First-principles data

Q: What does RPBE-D3(0) on r2SCAN+rVV10 geometries give for one NO molecule on freestanding O-doped porous graphene (pore of one missing six-atom ring, 6 substitutional O atoms at the rim) (at the transition state for passing through)?
A: The net spin moment is 1 μB.

Task: estimate the r2SCAN molecular dynamics result for the recoil ejection of Hf from the surface of initially clean amorphous HfO$_{2}$ in which O is replaced by 2 F, 0.8 per square nanometre (kick along the outward normal to the Hf atom, which has 5 Hf-O and 1 Hf-F bonds to the surface and lies 1.08 Å below the highest atom, 1.19 nm² cell at 0 K, one trajectory after a recoil of 19.77 eV, the departing fragment being the kicked atoms with any ligands that hung on them, less any that have broken away) (remark: a learned potential made the glass).
Answer: magnetic moment within the departing fragment's atomic spheres (at 109.08 fs) 0.00 μB, magnetic moment within the departing fragment's atomic spheres (at 139.98 fs) 0.00 μB, magnetic moment within the departing fragment's atomic spheres (at 170.22 fs) 0.00 μB, magnetic moment within the departing fragment's atomic spheres (at 207.82 fs) 0.00 μB and magnetic moment within the departing fragment's atomic spheres (at 246.99 fs) 0.00 μB

Task: estimate the transition-state theory with Eckart tunneling on CCSD(T)//ωB97X-D3(BJ) result for the protonolysis reaction TaH$_{3}$(CH$_{3}$O)$_{2}$(g) + H$_{2}$(g) → TaH$_{4}$(CH$_{3}$O)(g) + CH$_{3}$OH(g) (remark: the same calculation in ωB97M-V missed its lab check on rates; its basis overbinds saddles with such heavy atoms, so the barrier is probably too low).
Answer: log10 of the rate constant in cm³ molecule⁻¹ s⁻¹ (100 °C, high-pressure limit) -36.4, log10 of the rate constant in cm³ molecule⁻¹ s⁻¹ (200 °C, high-pressure limit) -30.1, log10 of the rate constant in cm³ molecule⁻¹ s⁻¹ (300 °C, high-pressure limit) -26.1 and log10 of the rate constant in cm³ molecule⁻¹ s⁻¹ (400 °C, high-pressure limit) -23.7

Q: What does HSE06 on r2SCAN geometries give for an O atom (bonded to 2 In and 2 Zn; to 2 In and 1 Zn without the defect; 2.51 Å from the defect) at an O vacancy holding two H (charge 0; as two H on metals; the missing O was bonded to 2 In and 2 Zn; nearest metals In at 2.1 Å, Zn at 2.3 Å, In at 2.4 Å, Zn at 2.6 Å and Zn at 3.7 Å) in amorphous In-Ga-Zn-O (In:Ga:Zn = 5:1:3) (remark: such values missed their lab check; a learned potential made the glass)?
A: The quadrupole coupling C_Q of ¹⁷O is 2.54 MHz.